When the reaction O-H* + Ru(dmpd)2 → O-Ru(dmpd)* + Hdmpd (Ru(dmpd)2 = bis(2,4-dimethylpentadienyl)ruthenium) on a-SiO2 with an OH site density of 4.1 sites/nm² (cell footprint 1.45 nm², gas pressure set to 10 Pa) is calculated with transition-state theory on ωB97M-V//r2SCAN+rVV10 (remark: r2SCAN+rVV10 missed its lab check on sticking probabilities; a higher saddle may lie on the way; a lower path may exist; one patch of a glass that a learned potential made; the saddle may be that of another motion; the slab has a lower form), the Arrhenius activation energy of the reaction from the adsorbed state at 250 °C is 1.51 eV, the log10 of the first-order rate constant for reaction of the adsorbed species, in s⁻¹, at 250 °C is -2.0, the log10 k_r (reverse reaction, k_r in s⁻¹) at 250 °C is 4.9 and the base-10 logarithm of the reactive sticking coefficient, 250 °C is -7.9.

We ran transition-state theory on r2SCAN+rVV10 on the reaction [C6H4N3]* + MoCl5 → Cl* + [C6H4N3]MoCl4 at a full inhibitor layer of benzotriazole (bound by benzotriazole + OH* → C6H4N3* + H2O; 3.6 per nm²) on a-Al2O3 with an OH site density of 7.2 sites/nm² (cell footprint 1.11 nm², gas pressure set to 10 Pa) (remark: not checked against measurements; from a constrained structure, not a true saddle; one patch of a glass that a learned potential made; the slab has a lower form; with estimated vibrations) and found that its Arrhenius activation energy of the reaction from the adsorbed state at 400 °C is 2.41 eV, its log10 of the forward prefactor in s⁻¹ at 400 °C, with the adsorbed state as the initial state is 10.3, its log10 of the first-order rate constant for reaction of the adsorbed species, in s⁻¹, at 400 °C is -7.7 and its base-10 logarithm of the reactive sticking coefficient, 400 °C is -20.0.

We ran transition-state theory on rev-vdW-DF2//r2SCAN+rVV10 on the reaction RuCp2 → C10H9Ru* + H* (by C-H scission; RuCp2 = bis(cyclopentadienyl)ruthenium) at a full inhibitor layer of bis(dimethylamino)dimethylsilane (bound by SiMe2(NMe2)2 → SiC6H17N2* + ½ H2; 1.9 per nm²) on Ru (0001), bare (cell footprint 1.57 nm², gas pressure set to 10 Pa) (remark: not checked against measurements; an unconfirmed saddle; the inhibitors move aside, over an unknown barrier; with estimated vibrations) and found that its Arrhenius activation energy of the reaction from the adsorbed state at 250 °C is 1.26 eV, its log10 of the first-order rate constant for reaction of the adsorbed species, in s⁻¹, at 250 °C is -0.1, its log10 k_r (reverse reaction, k_r in s⁻¹) at 250 °C is 7.6 and its base-10 logarithm of the reactive sticking coefficient, 250 °C is -11.1.

When the reaction O-H* + MoCl5 → O-MoCl4* + HCl at a full inhibitor layer of (dimethylamino)trimethylsilane (bound by SiMe3(NMe2) + H* → SiC3H9* + C2H7N; 3.0 per nm²), less one molecule per cell, on hydroxylated monoclinic ZrO2(-111), with 4.5 bridging OH per nm² (1.33 nm² cell, gas at 10 Pa) is calculated with transition-state theory on HSE06-D3(BJ)//r2SCAN+rVV10 (remark: not checked against measurements; from a constrained structure, not a true saddle; with estimated vibrations), the Arrhenius activation energy of the reaction from the adsorbed state at 400 °C is 0.40 eV, the log10 of the first-order rate constant for reaction of the adsorbed species, in s⁻¹, at 400 °C is 10.6, the log10 k_r (reverse reaction, k_r in s⁻¹) at 400 °C is 9.4 and the base-10 logarithm of the reactive sticking coefficient, 400 °C is 0.0.

When the reaction OH* + aniline → NHPh* + H2O on a-Ta2O5 with an OH site density of 4.7 sites/nm² (cell footprint 1.27 nm², gas pressure set to 10 Pa) is calculated with transition-state theory on optB88-vdW//r2SCAN+rVV10 (remark: r2SCAN+rVV10 missed its lab check on sticking probabilities; one patch of a glass that a learned potential made; the slab has a lower form), the Arrhenius activation energy of the reaction from the adsorbed state at 250 °C is 1.28 eV, the log10 of the first-order rate constant for reaction of the adsorbed species, in s⁻¹, at 250 °C is 0.3, the log10 k_r (reverse reaction, k_r in s⁻¹) at 250 °C is 10.3 and the base-10 logarithm of the reactive sticking coefficient, 250 °C is -3.8.

We ran transition-state theory on optB88-vdW//r2SCAN+rVV10 on the reaction [C2H3O2]* + MoCl5 → Cl* + [C2H3O2]MoCl4* at a full inhibitor layer of acetic acid (bound by AcOH + OH* → C2H3O2* + H2O; 5.7 per nm²) on Co native oxide surface model: wurtzite CoO(0001), 5.7 OH/nm², all bridging (cell footprint 1.40 nm², gas pressure set to 10 Pa) (remark: not checked against measurements; from a constrained structure, not a true saddle; its electronic state is in doubt; the adsorbed precursor is ionized, so this holds only at about one per cell; this method nearly closes the oxide's gap; with estimated vibrations) and found that its Arrhenius activation energy of the reaction from the adsorbed state at 400 °C is 0.96 eV, its log10 of the first-order rate constant for reaction of the adsorbed species, in s⁻¹, at 400 °C is 5.1 and its log10 of the forward turnover frequency in s⁻¹ at 400 °C, neglecting the reverse reaction is -0.1.

We ran transition-state theory on r2SCAN+rVV10 on the reaction [C6H6N]* + MoO2Cl2 → Cl* + [C6H6N]MoO2Cl at a full inhibitor layer of aniline (bound by aniline + OH* → C6H6N* + H2O; 4.3 per nm²) on a-InGaZnO4 with an OH site density of 6.9 sites/nm² (cell footprint 1.16 nm², gas pressure set to 10 Pa) (remark: not checked against measurements; from a constrained structure, not a true saddle; one patch of a glass that a learned potential made; the slab has a lower form; with estimated vibrations) and found that its Arrhenius activation energy of the reaction from the adsorbed state at 400 °C is 0.73 eV, its log10 of the forward prefactor in s⁻¹ at 400 °C, with the adsorbed state as the initial state is 12.7, its log10 of the first-order rate constant for reaction of the adsorbed species, in s⁻¹, at 400 °C is 7.3, its log10 k_r (reverse reaction, k_r in s⁻¹) at 400 °C is 5.5 and its base-10 logarithm of the reactive sticking coefficient, 400 °C is -5.6.

We ran transition-state theory on HSE06-D3(BJ)//r2SCAN+rVV10 on the reaction O-H* + Ru(EtCp)2 → O-Ru(EtCp)* + EtCpH (Ru(EtCp)2 = bis(ethylcyclopentadienyl)ruthenium) at a full inhibitor layer of ethanol (bound by EtOH + OH* → C2H5O* + H2O; 4.1 per nm²), less one molecule per cell, on a-TiO2 with an OH site density of 4.1 sites/nm² (cell footprint 1.46 nm², gas pressure set to 10 Pa) (remark: not checked against measurements; an unconfirmed saddle; one patch of a glass that a learned potential made; with estimated vibrations) and found that its Arrhenius activation energy of the reaction from the adsorbed state at 250 °C is 2.57 eV, its log10 of the first-order rate constant for reaction of the adsorbed species, in s⁻¹, at 250 °C is -12.1, its log10 k_r (reverse reaction, k_r in s⁻¹) at 250 °C is 4.4 and its base-10 logarithm of the reactive sticking coefficient, 250 °C is -22.4.

We ran transition-state theory on rev-vdW-DF2//r2SCAN+rVV10 on the reaction MoOF4 → MoOF3* + F* at a full inhibitor layer of acetic acid (bound by AcOH → C2H3O2* + ½ H2; 5.6 per nm²), less one molecule per cell, on bare TiN(100) (1.78 nm² cell, gas at 10 Pa) (remark: not checked against measurements; with estimated vibrations) and found that its Arrhenius activation energy of the reaction from the adsorbed state at 400 °C is 0.74 eV, its log10 of the first-order rate constant for reaction of the adsorbed species, in s⁻¹, at 400 °C is 7.7, its log10 k_r (reverse reaction, k_r in s⁻¹) at 400 °C is 12.4 and its log10 of the forward turnover frequency in s⁻¹ at 400 °C, neglecting the reverse reaction is 4.2.

When the reaction O-H* + MoCl5 → O-MoCl4* + HCl at a full inhibitor layer of bis(dimethylamino)dimethylsilane (bound by SiMe2(NMe2)2 + H* → SiC4H12N* + C2H7N; 1.4 per nm²) on Cu2O(100) with 5.6 bridging OH per nm² (a model of copper's native oxide) (1.43 nm² cell, gas at 10 Pa) is calculated with transition-state theory on HSE06-D3(BJ)//r2SCAN+rVV10 (remark: not checked against measurements; an unconfirmed saddle; its electronic state is in doubt; with estimated vibrations), the Arrhenius activation energy of the reaction from the adsorbed state at 400 °C is 0.91 eV, the log10 of the first-order rate constant for reaction of the adsorbed species, in s⁻¹, at 400 °C is 6.4, the log10 k_r (reverse reaction, k_r in s⁻¹) at 400 °C is 7.0 and the base-10 logarithm of the reactive sticking coefficient, 400 °C is 0.0.

We ran transition-state theory on HSE06-D3(BJ)//r2SCAN+rVV10 on the reaction O-H* + MoCl5 → O-MoCl4* + HCl at a full inhibitor layer of (dimethylamino)trimethylsilane (bound by SiMe3(NMe2) + H* → SiC3H9* + C2H7N; 2.0 per nm²), less one molecule per cell, on β-Si3N4(0001) with 6.0 OH and 6.0 NH per nm² (1.50 nm² cell, gas at 10 Pa) (remark: not checked against measurements; from a constrained structure, not a true saddle; the slab has a lower form; with estimated vibrations) and found that its Arrhenius activation energy of the reaction from the adsorbed state at 400 °C is 1.32 eV, its log10 of the first-order rate constant for reaction of the adsorbed species, in s⁻¹, at 400 °C is 3.3, its log10 k_r (reverse reaction, k_r in s⁻¹) at 400 °C is 5.5 and its base-10 logarithm of the reactive sticking coefficient, 400 °C is -3.3.

When the reaction HfCl4 → HfCl3* + Cl* at a full inhibitor layer of (dimethylamino)trimethylsilane (bound by SiMe3(NMe2) + H* → SiC3H9* + C2H7N; 2.5 per nm²) on a-HfO2 with an OH site density of 6.7 sites/nm² (cell footprint 1.19 nm², gas pressure set to 10 Pa) is calculated with transition-state theory on r2SCAN+rVV10 (remark: not checked against measurements; a higher saddle may lie on the way; from a constrained structure, not a true saddle; one patch of a glass that a learned potential made; with estimated vibrations), the Arrhenius activation energy of the reaction from the adsorbed state at 250 °C is 0.36 eV, the log10 of the forward prefactor in s⁻¹ at 250 °C, with the adsorbed state as the initial state is 13.4, the log10 of the first-order rate constant for reaction of the adsorbed species, in s⁻¹, at 250 °C is 9.9, the log10 k_r (reverse reaction, k_r in s⁻¹) at 250 °C is 7.5 and the log10 of the forward turnover frequency in s⁻¹ at 250 °C, neglecting the reverse reaction is 4.1.

We ran transition-state theory on optB88-vdW//r2SCAN+rVV10 on the reaction N-H* + Hf(NO3)4 → N-Hf(NO3)3* + HNO3 on AlN(0001) with every outermost Al atom capped, 75% by NH2 and 25% by NH3 (cell footprint 1.00 nm², gas pressure set to 10 Pa) (remark: r2SCAN+rVV10 missed its lab check on sticking probabilities; a higher saddle may lie on the way; an upper limit; the adsorbed molecule has a nearly broken bond; the polar slab has an unscreened field) and found that its Arrhenius activation energy of the reaction from the adsorbed state at 250 °C is 1.69 eV and its log10 of the first-order rate constant for reaction of the adsorbed species, in s⁻¹, at 250 °C is -2.7.

We ran transition-state theory on ωB97M-V//r2SCAN+rVV10 on the reaction Si-H* + HfI4 → Si-I* + HfHI3 on Si(100)-(2×1), with one H on each dimer atom (1.18 nm² cell, gas at 10 Pa) (remark: r2SCAN+rVV10 missed its lab check on sticking probabilities) and found that its Arrhenius activation energy of the reaction from the adsorbed state at 250 °C is 1.02 eV, its log10 of the first-order rate constant for reaction of the adsorbed species, in s⁻¹, at 250 °C is 2.3, its log10 k_r (reverse reaction, k_r in s⁻¹) at 250 °C is 7.2 and its base-10 logarithm of the reactive sticking coefficient, 250 °C is -10.3.

When the reaction O-H* + MoF6 → O-MoF5* + HF on OH-terminated disordered RuO2 layer on Ru(0001) at 3.8 OH/nm², modelling native ruthenium oxide (cell footprint 1.57 nm², gas pressure set to 10 Pa) is calculated with transition-state theory on r2SCAN+rVV10 (remark: this method missed its lab check on sticking probabilities; a higher saddle may lie on the way; a structure isn't fully relaxed; one patch of a glass that a learned potential made; the reference surface relaxed to a lower form), the Arrhenius activation energy of the reaction from the adsorbed state at 250 °C is 0.40 eV, the log10 of the forward prefactor in s⁻¹ at 250 °C, with the adsorbed state as the initial state is 12.9, the log10 of the first-order rate constant for reaction of the adsorbed species, in s⁻¹, at 250 °C is 9.1, the log10 k_r (reverse reaction, k_r in s⁻¹) at 250 °C is 8.9 and the base-10 logarithm of the reactive sticking coefficient, 250 °C is 0.0.

We ran transition-state theory on r2SCAN+rVV10 on the reaction MoOF4 → MoF4* + O* at a full inhibitor layer of acetic acid (bound by AcOH → C2H3O2* + ½ H2; 7.4 per nm²), less one molecule per cell, on W (110), bare (cell footprint 1.48 nm², gas pressure set to 10 Pa) (remark: not checked against measurements; the inhibitors move aside, over an unknown barrier; with estimated vibrations) and found that its Arrhenius activation energy of the reaction from the adsorbed state at 400 °C is 0.09 eV, its log10 of the forward prefactor in s⁻¹ at 400 °C, with the adsorbed state as the initial state is 13.2, its log10 of the first-order rate constant for reaction of the adsorbed species, in s⁻¹, at 400 °C is 12.6, its log10 k_r (reverse reaction, k_r in s⁻¹) at 400 °C is 9.1 and its log10 of the forward turnover frequency in s⁻¹ at 400 °C, neglecting the reverse reaction is 4.2.